Relaxed structures from a DFT study of interstitial H near the interface of HfO2 on Ge(001)

They can include metastable forms and reference structures, such as a clean host or a free molecule. Learned potentials proposed many of the starting structures, and made any amorphous part.

A periodic cell (Ge88H5Hf37O86, charge +1), relaxed in r2SCAN:
216
Lattice="11.3521 0 0 0 11.3521 0 -0.0988 -0.4446 27.7928" pbc="T T T"
H 1.091 1.525 0.039
Ge 5.984 8.011 0.477
Ge 11.043 8.9 0.479
Ge 2.802 11.324 0.556
Ge 8.878 0.239 0.727
Ge 5.086 3.318 0.722
Ge 8.25 5.582 0.682
Ge 3.279 5.092 0.781
Ge 7.136 9.957 1.675
Ge 9.81 7.177 1.809
Ge 4.185 1.413 1.935
Ge 1.206 4.277 1.893
Ge 4.26 7.008 1.942
Ge 10.3 1.79 1.965
Ge 1.29 9.999 1.969
Ge 6.936 4.129 2.101
Ge 5.654 11.28 3.22
Ge 2.606 2.683 3.336
Ge 11.219 5.754 3.305
Ge 2.764 8.491 3.266
Ge 8.402 8.551 3.295
Ge 11.246 0.036 3.432
Ge 8.503 2.735 3.37
Ge 5.621 5.667 3.481
Ge 7.037 1.326 4.725
Ge 4.091 4.186 4.713
Ge 1.353 7.082 4.725
Ge 4.207 9.912 4.697
Ge 9.821 4.283 4.76
Ge 7.046 7.124 4.803
Ge 9.852 9.895 4.764
Ge 1.324 1.346 4.894
Ge 5.571 2.751 6.103
Ge 2.734 5.628 6.144
Ge 2.814 -0.059 6.209
Ge 8.429 -0.057 6.181
Ge 11.257 2.848 6.2
Ge 8.445 5.691 6.21
Ge 5.593 8.51 6.184
Ge 11.277 8.469 6.155
Ge 6.991 4.205 7.536
Ge 4.23 1.369 7.618
Ge 9.837 1.384 7.59
Ge 1.358 4.236 7.614
Ge 4.157 7.046 7.562
Ge 9.891 7.068 7.631
Ge 1.348 9.861 7.58
Ge 7.039 9.894 7.619
Ge 5.641 -0.053 9.039
Ge 11.273 -0.066 8.976
Ge 2.797 2.801 9.007
Ge 8.426 2.817 8.992
Ge 5.573 5.61 8.965
Ge 11.297 5.635 9.034
Ge 2.733 8.431 9.006
Ge 8.477 8.497 9.042
Ge 1.356 1.346 10.352
Ge 7.062 1.381 10.436
Ge 9.903 4.191 10.43
Ge 7.021 7.021 10.351
Ge 4.179 9.846 10.382
Ge 4.192 4.225 10.468
Ge 1.315 7.053 10.49
Ge 9.905 9.905 10.505
Ge 2.754 -0.072 11.756
Ge -0.023 2.703 11.824
Ge 8.476 5.666 11.771
Ge 5.58 8.393 11.765
Ge 8.53 0.044 11.897
Ge 5.643 2.775 11.851
Ge 2.693 5.589 11.887
Ge 11.305 8.478 11.987
Ge 7.009 9.91 13.078
Ge 4.121 1.363 13.176
Ge 7.254 4.083 13.183
Ge 4.156 6.975 13.244
Ge 1.282 4.156 13.317
Ge 1.45 9.929 13.345
Ge 10.01 1.352 13.43
Ge 9.852 6.999 13.356
Ge 5.848 5.628 14.325
Ge 5.464 -0.186 14.444
Ge 8.144 8.349 14.541
Ge 10.782 5.109 14.563
Ge 3.148 8.727 14.635
Ge 2.593 2.551 14.683
Ge 9.114 3.283 14.655
O 6.719 7.209 14.729
Ge 0.238 0.083 14.897
O 4.363 9.975 15.255
O 1.454 1.341 15.532
H 6.282 0.483 15.567
O 5.799 5.184 16.046
H 11.237 5.378 15.983
O 3.502 2.827 16.143
O 2.555 8.441 16.242
O 7.974 8.775 16.264
O 10.865 10.797 16.339
O 8.763 2.974 16.385
O 2.97 5.615 16.387
O 8.424 5.89 16.686
Hf 6.545 7.087 16.875
O -0.026 7.901 17.037
O 4.913 8.016 17.241
O 4.297 0.504 17.32
Hf 1.802 6.887 17.447
O 8.053 0.469 17.455
O 5.771 2.993 17.509
Hf 7.485 4.152 17.486
O 2.054 10.636 17.54
Hf 3.959 4.385 17.562
Hf 3.979 9.771 17.562
Hf 2.401 1.307 17.669
Hf 6.177 1.057 17.92
O 0.228 5.637 17.951
Hf 0.226 9.709 18.031
O 2.165 3.32 18.128
Hf 8.154 9.8 18.138
Hf 9.794 6.721 18.198
O 6.09 10.234 18.197
Hf 9.719 1.546 18.439
O 5.82 5.584 18.396
O 7.61 7.66 18.535
O 0.489 1.191 18.564
O 9.846 10.899 18.796
O 2.758 5.661 18.932
O 1.857 8.323 18.906
O 9.841 8.622 18.872
O 8.031 2.664 19.003
O 10.456 3.448 18.99
O 8.323 5.203 18.994
Hf 0.886 4.271 19.316
O 3.947 9.874 19.584
O 2.877 1.111 19.721
O 5.757 0.933 19.831
O 4.231 3.755 19.851
Hf 6.783 6.387 19.948
O 0.545 10.2 20.075
O 7.765 10.159 20.118
O 10.22 6.157 20.179
Hf 9.033 3.929 20.482
O 5.982 8.125 20.518
Hf 1.005 0.85 20.622
O 10.088 1.34 20.585
Hf 5.762 10.203 20.553
Hf 4.429 2.057 20.825
O 1.286 2.872 20.848
Hf 2.431 9.08 20.754
Hf 3.413 5.419 20.872
Hf 9.624 10.383 20.9
O 1.225 5.448 21.096
O 7.804 5.322 21.349
O 3.363 7.343 21.331
O 5.367 5.762 21.515
O 10.465 3.833 21.909
Hf 11 6.757 21.887
O 9.604 8.583 21.89
O 4.204 9.515 22.044
O 2.047 10.829 21.978
O 8.085 2.951 22.14
O 5.475 0.29 22.206
O 0.947 8.296 22.171
O 8.403 0.098 22.333
O 10.929 -0.141 22.361
O 3.266 1.742 22.448
O 5.373 3.122 22.401
Hf 5.198 7.733 22.411
O 3.037 4.425 22.587
Hf 9.741 1.783 22.717
Hf 1.019 3.847 22.652
O 6.791 9.199 22.717
Hf 6.782 4.438 22.836
O 9.485 6.408 23.191
Hf 3.696 -0.149 23.267
O 0.432 2.012 23.41
O 6.851 6.685 23.393
Hf 0.632 9.877 23.455
Hf 8.437 8.219 23.603
Hf 6.875 -0.193 23.692
O 0.421 5.612 23.704
Hf 3.949 3.154 23.913
O 4.661 7.42 24.337
O 2.471 9.883 24.334
O 9.664 3.368 24.443
O 10.368 9.034 24.445
O 9.266 0.942 24.579
O 5.135 4.675 24.602
O 5.048 10.377 24.602
O 6.734 1.656 24.701
O 1.996 3.658 24.679
O 3.24 1.366 24.873
O 7.594 4.524 24.867
Hf 9.558 5.365 24.857
O 7.999 9.867 24.888
O 0.287 -0.146 25.129
Hf 1.266 1.651 25.25
Hf 6.244 6.293 25.302
Hf 1.64 5.667 25.416
O 8.328 6.953 25.419
Hf 3.79 8.865 25.517
Hf 8.293 2.39 25.596
O 2.259 7.473 25.607
Hf 9.728 10.609 25.607
O 11.162 5.339 26.344
O -0.038 2.5 26.543
O 5.375 7.79 26.605
O 2.668 4.937 26.935
H 0.175 7.976 26.945
O 8.543 0.667 26.958
H 5.414 2.553 27.066
O 1.772 0.778 27.337
O 9.069 4.02 27.255
O 3.522 9.795 27.288
Ge 10.977 3.901 27.513
O 6.844 6.053 27.587
O 9.887 9.864 27.615

A periodic cell (Ge88H5Hf37O86, charge -1), relaxed in r2SCAN:
216
Lattice="11.3521 0 0 0 11.3521 0 -0.0988 -0.4446 27.7928" pbc="T T T"
H 1.153 1.672 0.039
Ge 8.114 5.483 0.529
Ge 5.837 7.913 0.521
Ge 10.989 8.846 0.472
Ge 2.732 -0.009 0.594
Ge 4.996 3.228 0.706
Ge 8.858 0.252 0.765
Ge 2.999 4.838 0.901
Ge 7.109 9.859 1.623
Ge 9.793 6.997 1.717
Ge 10.394 1.82 1.926
Ge 4.074 6.836 1.887
Ge 4.168 1.36 2.023
Ge 1.251 9.941 1.967
Ge 1.134 3.731 2.112
Ge 6.884 4.06 2.057
Ge 11.272 5.574 3.247
Ge 8.427 8.457 3.223
Ge 5.677 11.191 3.209
Ge 8.518 2.707 3.33
Ge 2.724 8.411 3.258
Ge 11.275 0.033 3.435
Ge 5.576 5.608 3.437
Ge 2.77 2.646 3.578
Ge 7.06 1.279 4.697
Ge 1.317 6.99 4.696
Ge 7.039 7.067 4.748
Ge 4.198 9.843 4.682
Ge 9.856 9.844 4.716
Ge 4.212 4.138 4.849
Ge 9.819 4.245 4.761
Ge 1.376 1.262 4.964
Ge 11.285 8.421 6.127
Ge 5.679 2.711 6.17
Ge 11.266 2.793 6.197
Ge 2.752 5.596 6.15
Ge 8.433 5.65 6.197
Ge 5.604 8.454 6.159
Ge 8.45 11.25 6.153
Ge 2.836 11.196 6.256
Ge 4.262 1.326 7.619
Ge 9.85 1.337 7.587
Ge 1.365 4.203 7.607
Ge 7.052 4.166 7.59
Ge 4.171 7.014 7.565
Ge 9.889 7.04 7.609
Ge 1.357 9.784 7.596
Ge 7.046 9.861 7.595
Ge 5.667 -0.084 9.043
Ge 11.296 -0.102 8.967
Ge 2.819 2.774 8.995
Ge 8.484 2.787 9.021
Ge 5.595 5.583 8.968
Ge 11.306 5.614 9.027
Ge 2.757 8.387 9.026
Ge 8.491 8.479 9.027
Ge 1.373 1.325 10.34
Ge 7.037 7.013 10.342
Ge 7.089 1.362 10.44
Ge 9.938 4.168 10.449
Ge 4.194 9.828 10.383
Ge 4.205 4.207 10.463
Ge 1.331 7.026 10.497
Ge 9.924 9.887 10.499
Ge 2.771 -0.08 11.752
Ge 0.02 2.69 11.832
Ge 5.659 2.765 11.843
Ge 8.494 5.661 11.759
Ge 5.606 8.392 11.762
Ge 8.565 0.036 11.898
Ge 2.713 5.572 11.893
Ge -0.022 8.474 11.987
Ge 7.032 9.92 13.073
Ge 4.132 1.361 13.168
Ge 7.254 4.095 13.173
Ge 4.168 6.993 13.234
Ge 1.311 4.146 13.325
Ge 9.871 6.998 13.341
Ge 10.034 1.359 13.438
Ge 1.455 9.953 13.361
Ge 5.86 5.657 14.314
Ge 5.5 -0.16 14.441
Ge 10.799 5.109 14.542
Ge 8.178 8.367 14.527
Ge 9.119 3.3 14.627
Ge 3.186 8.769 14.617
Ge 2.625 2.559 14.685
O 6.744 7.235 14.723
Ge 0.26 0.124 14.943
O 4.404 10.002 15.264
H 6.305 0.521 15.567
O 1.493 1.371 15.574
O 5.809 5.227 16.039
H 11.244 5.379 15.965
O 3.607 2.888 16.076
O 2.599 8.485 16.225
O 8.019 8.818 16.248
O 3.012 5.657 16.318
O 8.773 3.013 16.355
O 10.874 10.863 16.398
O 8.461 5.941 16.667
Hf 6.586 7.122 16.862
O 0.015 7.975 17.058
O 4.943 8.031 17.263
O 4.318 0.554 17.358
Hf 1.878 6.935 17.414
O 8.093 0.526 17.488
O 5.828 3.031 17.488
Hf 7.541 4.191 17.493
Hf 4.028 4.425 17.481
O 2.091 10.657 17.539
Hf 4.024 9.796 17.575
Hf 2.43 1.317 17.748
Hf 6.203 1.106 17.946
O 0.306 5.682 17.858
O 2.233 3.344 18.069
Hf 0.272 9.77 18.066
Hf 8.179 9.863 18.122
O 6.119 10.282 18.138
Hf 9.868 6.785 18.166
O 5.91 5.616 18.382
Hf 9.745 1.598 18.503
O 7.657 7.727 18.507
O 0.509 1.194 18.611
O 2.87 5.688 18.848
O 10.529 3.522 18.906
O 1.929 8.349 18.897
O 9.874 8.686 18.91
O 9.846 10.963 18.922
O 8.085 2.745 18.994
O 8.404 5.268 18.972
Hf 0.968 4.334 19.238
O 3.974 9.914 19.599
O 2.882 1.138 19.784
O 4.286 3.74 19.837
O 5.776 0.963 19.859
Hf 6.863 6.469 19.924
O 10.353 6.205 20.082
O 7.739 10.126 20.098
O 0.63 10.226 20.07
Hf 9.211 4.061 20.452
O 5.979 8.164 20.504
O 10.124 1.608 20.648
Hf 5.756 10.243 20.598
Hf 0.965 0.886 20.693
O 1.257 2.916 20.787
Hf 3.479 5.427 20.814
Hf 2.431 9.094 20.774
Hf 4.449 2.086 20.889
Hf 9.577 10.208 20.926
O 1.371 5.469 20.963
O 7.98 5.503 21.322
O 3.397 7.351 21.321
O 5.456 5.768 21.437
O 10.574 4.355 21.929
Hf 11 6.642 21.933
O 9.498 8.441 21.899
O 8.179 3.051 22.004
O 2.009 10.851 22.04
O 0.881 8.323 22.134
O 4.181 9.538 22.061
O 5.463 0.302 22.241
O 10.861 -0.184 22.292
O 8.355 0.062 22.25
Hf 5.198 7.752 22.398
O 3.249 1.748 22.468
O 5.42 3.166 22.496
O 3.151 4.378 22.506
Hf 1.108 3.902 22.571
Hf 9.614 1.709 22.729
Hf 6.858 4.519 22.667
O 6.772 9.194 22.735
Hf 3.669 -0.132 23.313
O 0.308 2.088 23.314
O 6.778 6.657 23.393
O 0.865 5.798 23.486
O 9.614 6.386 23.451
Hf 0.597 9.873 23.456
Hf 8.39 8.125 23.693
Hf 6.868 -0.227 23.751
Hf 3.959 3.157 23.995
O 4.605 7.463 24.307
O 9.405 3.248 24.416
O 10.319 9.045 24.441
O 2.409 9.888 24.379
O 8.941 0.811 24.521
O 1.977 3.651 24.595
O 5.027 10.373 24.619
O 6.483 1.611 24.737
O 7.25 4.481 24.675
O 3.188 1.374 24.888
O 7.932 9.765 24.942
O 4.648 4.752 25.048
Hf 9.261 5.251 25.05
O 0.139 -0.061 25.055
Hf 1.188 1.702 25.208
Hf 1.665 5.683 25.313
Hf 6.01 6.256 25.328
O 8.122 6.891 25.492
Hf 8.062 2.344 25.621
Hf 3.757 8.889 25.577
Hf 9.652 10.589 25.628
O 2.326 7.434 25.756
O 11.091 5.422 25.984
O 0.114 2.681 26.519
O 5.263 7.788 26.635
O 8.587 4.088 26.896
H 0.15 7.977 26.93
O 8.505 0.668 26.964
H 5.354 2.381 27.077
O 1.949 4.763 27.182
O 1.702 0.73 27.303
O 3.499 9.869 27.302
Ge 0.012 4.188 27.501
O 6.626 5.977 27.576
O 9.853 9.848 27.611

A periodic cell (Ge88H5Hf37O86, net moment 1 μB), relaxed in r2SCAN:
216
Lattice="11.3521 0 0 0 11.3521 0 -0.0988 -0.4446 27.7928" pbc="T T T"
H 1.113 1.603 0.004
Ge 8.121 5.491 0.535
Ge 5.869 7.963 0.499
Ge 11.002 8.845 0.471
Ge 2.737 11.324 0.579
Ge 8.891 0.245 0.748
Ge 5 3.243 0.711
Ge 3.043 4.886 0.901
Ge 9.782 7.019 1.717
Ge 7.126 9.89 1.67
Ge 4.111 6.893 1.892
Ge 4.158 1.359 1.994
Ge 10.367 1.809 2.001
Ge 1.252 9.945 1.967
Ge 1.106 3.833 2.127
Ge 6.883 4.076 2.061
Ge 8.426 8.458 3.244
Ge 5.657 11.214 3.219
Ge 11.218 5.619 3.279
Ge 2.72 8.426 3.264
Ge 8.493 2.726 3.358
Ge 5.574 5.621 3.438
Ge 11.27 0.011 3.454
Ge 2.721 2.608 3.54
Ge 7.046 1.281 4.71
Ge 1.315 7.003 4.704
Ge 9.846 9.841 4.736
Ge 4.191 9.851 4.69
Ge 4.162 4.147 4.804
Ge 9.8 4.253 4.785
Ge 7.027 7.074 4.763
Ge 1.35 1.259 4.977
Ge 5.636 2.718 6.147
Ge 11.276 8.424 6.14
Ge 11.253 2.801 6.209
Ge 2.735 5.597 6.151
Ge 8.417 5.66 6.214
Ge 5.593 8.463 6.168
Ge 8.436 11.251 6.164
Ge 2.828 11.206 6.261
Ge 4.248 1.333 7.623
Ge 9.837 1.34 7.592
Ge 1.355 4.207 7.615
Ge 7.019 4.17 7.579
Ge 4.159 7.015 7.564
Ge 9.88 7.044 7.62
Ge 1.348 9.79 7.601
Ge 7.035 9.863 7.606
Ge 5.656 -0.077 9.045
Ge 11.285 -0.099 8.972
Ge 2.808 2.779 9.001
Ge 8.457 2.789 9.013
Ge 5.578 5.587 8.97
Ge 11.296 5.617 9.033
Ge 2.746 8.389 9.025
Ge 8.482 8.482 9.035
Ge 1.364 1.327 10.343
Ge 7.027 7.011 10.344
Ge 7.076 1.365 10.443
Ge 9.92 4.171 10.443
Ge 4.184 9.83 10.382
Ge 4.196 4.209 10.468
Ge 1.321 7.03 10.5
Ge 9.915 9.889 10.504
Ge 2.762 -0.079 11.752
Ge 0.004 2.694 11.826
Ge 5.65 2.769 11.848
Ge 8.483 5.66 11.762
Ge 5.598 8.393 11.76
Ge 8.555 0.04 11.899
Ge 2.703 5.576 11.893
Ge -0.031 8.476 11.99
Ge 7.024 9.92 13.071
Ge 4.124 1.362 13.168
Ge 7.247 4.094 13.18
Ge 4.162 6.993 13.233
Ge 1.299 4.15 13.321
Ge 9.863 6.998 13.342
Ge 10.025 1.361 13.435
Ge 1.449 9.954 13.36
Ge 5.852 5.659 14.316
Ge 5.492 -0.16 14.439
Ge 10.791 5.111 14.546
Ge 8.17 8.368 14.526
Ge 9.116 3.299 14.632
Ge 3.18 8.77 14.614
Ge 2.617 2.562 14.682
O 6.737 7.237 14.722
Ge 0.254 0.126 14.937
O 4.399 10.001 15.26
H 6.304 0.52 15.561
O 1.485 1.373 15.567
O 5.8 5.229 16.039
H 11.243 5.381 15.967
O 3.597 2.883 16.076
O 2.591 8.485 16.22
O 8.017 8.818 16.247
O 3.009 5.656 16.316
O 8.78 3.007 16.361
O 10.868 10.867 16.391
O 8.457 5.937 16.666
Hf 6.584 7.12 16.862
O 0.005 7.979 17.063
O 4.941 8.033 17.259
O 4.318 0.548 17.352
Hf 1.876 6.935 17.41
O 8.086 0.523 17.481
O 5.827 3.031 17.486
Hf 7.542 4.19 17.494
Hf 4.026 4.426 17.48
O 2.087 10.66 17.532
Hf 4.015 9.793 17.573
Hf 2.432 1.321 17.739
Hf 6.2 1.106 17.939
O 0.304 5.683 17.852
O 2.232 3.346 18.071
Hf 0.27 9.776 18.06
Hf 8.177 9.863 18.12
Hf 9.867 6.79 18.167
O 6.118 10.278 18.157
O 5.913 5.616 18.382
Hf 9.744 1.599 18.488
O 7.663 7.724 18.504
O 0.512 1.19 18.607
O 2.869 5.69 18.848
O 10.534 3.519 18.903
O 1.936 8.352 18.889
O 9.877 8.686 18.936
O 9.848 10.964 18.905
O 8.09 2.744 18.994
O 8.408 5.265 18.973
Hf 0.968 4.342 19.237
O 3.971 9.916 19.595
O 2.886 1.141 19.778
O 4.29 3.743 19.835
O 5.78 0.968 19.854
Hf 6.87 6.464 19.924
O 10.363 6.193 20.078
O 7.751 10.125 20.101
O 0.623 10.22 20.068
Hf 9.219 4.055 20.449
O 5.989 8.164 20.503
O 10.131 1.608 20.642
Hf 5.762 10.242 20.579
Hf 0.967 0.885 20.68
O 1.263 2.916 20.784
Hf 3.485 5.427 20.814
Hf 2.437 9.088 20.765
Hf 4.452 2.087 20.88
Hf 9.598 10.179 20.907
O 1.377 5.468 20.971
O 7.989 5.498 21.324
O 3.406 7.35 21.316
O 5.465 5.766 21.439
O 10.58 4.358 21.931
Hf 10.999 6.635 21.929
O 9.505 8.419 21.899
O 8.189 3.045 22.009
O 2.015 10.846 22.031
O 0.887 8.313 22.127
O 4.192 9.534 22.054
O 5.475 0.296 22.236
O 10.864 -0.198 22.282
O 8.365 0.049 22.255
Hf 5.209 7.75 22.393
O 3.259 1.747 22.466
O 5.428 3.168 22.497
O 3.156 4.381 22.513
Hf 1.111 3.896 22.565
Hf 9.619 1.69 22.712
Hf 6.872 4.514 22.67
O 6.785 9.179 22.747
Hf 3.68 -0.139 23.296
O 0.316 2.075 23.302
O 6.785 6.644 23.401
Hf 0.606 9.864 23.441
O 0.867 5.798 23.5
O 9.625 6.376 23.463
Hf 6.878 -0.234 23.742
Hf 8.401 8.118 23.697
Hf 3.968 3.152 23.988
O 4.607 7.454 24.304
O 9.423 3.253 24.425
O 10.328 9.038 24.437
O 2.419 9.879 24.37
O 8.957 0.813 24.526
O 1.979 3.637 24.591
O 5.032 10.369 24.615
O 6.498 1.606 24.738
O 7.263 4.472 24.692
O 3.197 1.364 24.883
O 7.943 9.762 24.945
O 0.153 -0.072 25.042
O 4.64 4.755 25.057
Hf 9.278 5.246 25.06
Hf 1.203 1.685 25.181
Hf 1.708 5.678 25.291
Hf 6.018 6.252 25.323
O 8.133 6.882 25.502
Hf 8.074 2.348 25.615
Hf 3.771 8.892 25.561
Hf 9.665 10.584 25.612
O 2.345 7.425 25.767
O 11.126 5.381 26.019
O 0.127 2.639 26.527
O 5.3 7.811 26.616
O 8.617 4.091 26.921
H 0.157 7.965 26.93
O 8.521 0.667 26.973
H 5.336 2.414 27.073
O 1.988 4.731 27.169
O 1.706 0.701 27.29
O 3.517 9.841 27.311
Ge 0.103 4.153 27.466
O 6.639 6 27.597
O 9.869 9.848 27.61

A periodic cell (Ge88H5Hf37O86, charge +1), relaxed in r2SCAN:
216
Lattice="11.3521 0 0 0 11.3521 0 -0.0988 -0.4446 27.7928" pbc="T T T"
Ge 5.901 8.097 0.403
Ge 10.955 8.872 0.393
Ge 8.055 5.496 0.548
Ge 2.72 11.275 0.544
Ge 8.798 0.261 0.717
Ge 5.046 3.321 0.676
Ge 3.266 5.135 0.707
Ge 9.695 7.106 1.657
Ge 7.087 9.975 1.652
Ge 4.173 7.09 1.833
Ge 4.107 1.42 1.873
Ge 10.258 1.842 1.879
Ge 1.259 4.279 1.895
Ge 1.18 9.969 1.928
Ge 6.844 4.133 2.112
Ge 11.164 5.753 3.204
Ge 2.667 8.494 3.23
Ge 8.363 8.512 3.217
Ge 5.589 11.3 3.176
Ge 2.59 2.696 3.321
Ge 8.449 2.737 3.328
Ge 11.168 0.063 3.366
Ge 5.516 5.709 3.413
Ge 4.142 9.919 4.647
Ge 6.982 1.338 4.691
Ge 4.04 4.207 4.692
Ge 9.78 4.297 4.7
Ge 1.264 7.077 4.679
Ge 6.978 7.138 4.746
Ge 9.79 9.898 4.701
Ge 1.264 1.351 4.844
Ge 8.375 -0.055 6.138
Ge 5.536 2.783 6.075
Ge 2.665 5.642 6.112
Ge 5.542 8.529 6.143
Ge 11.224 8.491 6.113
Ge 2.763 -0.042 6.168
Ge 11.208 2.863 6.158
Ge 8.396 5.706 6.154
Ge 9.789 1.394 7.548
Ge 6.962 4.222 7.51
Ge 4.105 7.061 7.523
Ge 1.304 9.877 7.546
Ge 4.186 1.39 7.582
Ge 1.304 4.249 7.592
Ge 9.841 7.087 7.591
Ge 6.987 9.909 7.592
Ge 11.238 -0.041 8.944
Ge 5.535 5.633 8.932
Ge 5.6 -0.026 9.018
Ge 2.758 2.821 8.982
Ge 8.397 2.834 8.969
Ge 11.249 5.658 9.015
Ge 2.697 8.451 8.979
Ge 8.44 8.519 9.014
Ge 1.32 1.366 10.333
Ge 6.988 7.043 10.322
Ge 7.033 1.405 10.423
Ge 4.162 4.244 10.444
Ge 9.868 4.205 10.422
Ge 4.14 9.869 10.364
Ge 1.287 7.075 10.472
Ge 9.878 9.93 10.48
Ge 2.717 -0.048 11.746
Ge 5.562 8.425 11.743
Ge -0.039 2.727 11.822
Ge 5.613 2.803 11.842
Ge 8.432 5.686 11.755
Ge 8.517 0.073 11.887
Ge 2.673 5.612 11.875
Ge 11.286 8.513 11.972
Ge 6.995 9.939 13.066
Ge 4.09 1.383 13.167
Ge 7.21 4.119 13.191
Ge 4.143 7.014 13.224
Ge 1.273 4.175 13.321
Ge 9.829 7.025 13.319
Ge 9.994 1.386 13.442
Ge 1.415 9.977 13.364
Ge 5.818 5.676 14.348
Ge 5.457 -0.151 14.436
Ge 10.762 5.146 14.541
Ge 8.145 8.385 14.528
Ge 9.089 3.325 14.648
Ge 3.154 8.779 14.608
Ge 2.594 2.574 14.707
O 6.734 7.235 14.757
Ge 0.223 0.138 14.961
O 4.384 9.996 15.27
H 6.271 0.531 15.562
O 1.463 1.38 15.596
H 11.222 5.445 15.953
O 3.586 2.854 16.112
O 5.785 5.241 16.075
O 2.599 8.453 16.222
O 8.024 8.817 16.261
O 8.773 3.017 16.378
O 3.022 5.617 16.353
O 10.861 10.86 16.425
O 8.482 5.926 16.735
Hf 6.612 7.104 16.894
O 0.019 7.964 17.117
O 4.949 7.994 17.3
O 4.316 0.513 17.368
Hf 1.909 6.907 17.436
O 8.106 0.525 17.53
O 5.859 3.017 17.526
Hf 4.046 4.401 17.512
O 2.089 10.64 17.532
Hf 7.587 4.182 17.573
Hf 4.007 9.747 17.574
Hf 2.441 1.303 17.749
Hf 6.196 1.076 17.918
O 0.348 5.665 17.901
O 2.265 3.318 18.13
Hf 0.294 9.765 18.081
Hf 8.199 9.854 18.125
Hf 9.925 6.76 18.241
O 6.139 10.247 18.169
O 5.988 5.584 18.437
O 7.695 7.722 18.535
Hf 9.769 1.595 18.55
O 0.53 1.158 18.651
O 2.901 5.661 18.907
O 1.998 8.336 18.889
O 10.616 3.502 18.957
O 8.499 5.27 19.045
O 9.915 8.654 19.032
O 9.866 10.951 18.964
O 8.163 2.775 19.064
Hf 1.039 4.35 19.31
O 3.983 9.898 19.602
O 5.826 0.94 19.844
O 2.908 1.099 19.806
O 4.316 3.71 19.892
Hf 6.943 6.456 19.961
O 7.765 10.043 20.105
O 0.682 10.18 20.084
O 10.49 6.11 20.171
Hf 9.342 4.057 20.521
O 5.98 8.121 20.527
Hf 5.781 10.201 20.546
Hf 0.965 0.866 20.701
O 10.175 1.667 20.703
Hf 2.453 9.055 20.771
Hf 4.477 2.022 20.872
O 1.37 2.89 20.85
Hf 3.562 5.378 20.898
Hf 9.607 10.05 20.913
O 1.482 5.405 21.095
O 3.45 7.312 21.3
O 8.077 5.513 21.393
O 5.547 5.751 21.474
O 9.536 8.321 21.963
O 8.262 3.033 22.066
O 10.69 4.331 22.059
Hf 11.106 6.52 22.065
O 4.185 9.48 22.059
O 2.017 10.835 22.066
O 8.386 -0.024 22.223
O 5.468 0.243 22.215
O 0.932 8.263 22.186
O 10.859 -0.251 22.254
O 5.483 3.142 22.437
Hf 5.222 7.734 22.412
O 3.336 1.757 22.54
Hf 9.626 1.619 22.75
Hf 1.25 3.821 22.664
Hf 6.921 4.486 22.655
O 6.814 9.15 22.727
O 3.301 4.544 22.778
Hf 3.676 -0.221 23.298
O 0.344 2.024 23.314
O 6.771 6.678 23.488
Hf 0.571 9.825 23.461
O 9.729 6.316 23.61
Hf 6.867 -0.345 23.685
O 1.042 5.699 23.664
Hf 8.47 8.032 23.754
Hf 4.228 2.879 24.091
O 4.345 7.108 24.234
O 2.369 9.844 24.412
O 8.647 0.777 24.49
O 10.302 9.028 24.481
O 9.39 3.152 24.556
O 2.184 3.438 24.615
O 5.036 10.197 24.552
O 6.167 1.755 24.711
O 7.227 4.419 24.68
Hf 2.698 5.684 24.832
O 3.287 1.15 24.921
O 0.023 -0.042 24.991
O 7.906 9.672 24.952
Hf 1.297 1.596 25.147
O 4.617 4.677 25.202
Hf 9.347 5.136 25.203
Hf 6.096 6.172 25.364
Hf 7.854 2.368 25.608
O 8.152 6.771 25.57
Hf 3.707 8.814 25.579
Hf 9.566 10.61 25.599
O 2.396 7.338 25.845
O 0.263 2.599 26.486
O 10.846 5.282 26.515
O 5.384 7.842 26.472
O 8.369 0.659 26.935
O 8.367 3.997 26.949
O 2.232 4.8 26.892
H 0.107 7.985 26.854
H 5.452 2.506 27.053
O 1.659 0.568 27.206
Ge 0.539 4.116 27.292
O 3.532 9.767 27.315
O 6.585 6.041 27.616
O 9.801 9.883 27.571
H 0.948 1.012 27.698
